Task: estimate the derived from HSE06, and from the study of doping limits (r²SCAN, against HSE06's band edges) result for zinc-blende GeSi.
Answer: Fermi energy range ΔE_F between the two doping limits 3.28 eV